## intermetallic Ta8NbV5 (Pm), uniaxial strain ∥ [100]: -2%
DFT (r2SCAN) results
lattice constant a: 6.815 Å
lattice constant b: 4.592 Å
lattice constant c: 7.907 Å
density: 13.00 g/cm³
mean distance to the nearest neighbour: 2.641 Å
shortest distance from Nb to its first shell of neighbours: 2.647 Å

## ordered Ba0.5Sr0.5RhO3 (P3m1), +2.4% biaxial strain parallel to (0001)
DFT (r2SCAN) results
lattice constant a: 5.807 Å
lattice constant c: 5.014 Å
density: 5.973 g/cm³
mean distance to the nearest neighbour: 2.135 Å
shortest distance from Rh to its first shell of neighbours: 1.999 Å
longest distance from Rh to its first shell of neighbours: 2.026 Å

## Ag2SrGeS4 (Pmn21), +3% biaxial strain parallel to (100)
hybrid DFT (HSE06) results
lattice constant a: 8.850 Å
lattice constant b: 6.854 Å
lattice constant c: 6.688 Å
density: 4.128 g/cm³
mean distance to the nearest neighbour: 2.391 Å
shortest distance from S to its first shell of neighbours: 2.207 Å
experiment: unstrained Ag2SrGeS4 (tetragonal, I-42m): density 4.688 g/cm³ (calculated from X-ray cell)

## iron aluminum silicide FeAlSi2 (Cmcm), uniaxial strain ∥ [001]: +1.5%
DFT (r2SCAN) results
lattice constant a: 3.455 Å
lattice constant b: 8.319 Å
lattice constant c: 7.177 Å
density: 4.475 g/cm³
mean distance to the nearest neighbour: 2.356 Å
shortest distance from Al to its first shell of neighbours: 2.355 Å

## intermetallic Fe3Pt (Pm-3n), parallel spins
DFT (PBEsol) results
lattice constant a: 4.657 Å
density: 11.93 g/cm³
mean distance to the nearest neighbour: 2.397 Å

## intermetallic NiAgCu2 (P2/m), +2% biaxial strain parallel to (100)
DFT (r2SCAN) results
lattice constant a: 4.419 Å
lattice constant b: 2.721 Å
lattice constant c: 4.583 Å
density: 9.376 g/cm³
mean distance to the nearest neighbour: 2.594 Å
shortest distance from Ni to its first shell of neighbours: 2.594 Å

## Ca2ZnSb2 (C2/m), +2% biaxial strain in the (010) plane
DFT (r2SCAN) results
lattice constant a: 12.52 Å
lattice constant b: 4.336 Å
lattice constant c: 12.05 Å
density: 4.577 g/cm³
mean distance to the nearest neighbour: 2.887 Å
shortest distance from Zn to its first shell of neighbours: 2.677 Å

## calcium copper selenide CaCu2Se4 (I41/a), pressurized to 1 GPa
DFT (r2SCAN) results
lattice constant a: 7.334 Å
lattice constant c: 11.55 Å
density: 5.166 g/cm³
mean distance to the nearest neighbour: 2.425 Å
mean distance from the Cu site to its 4 nearest neighbours: 2.356 Å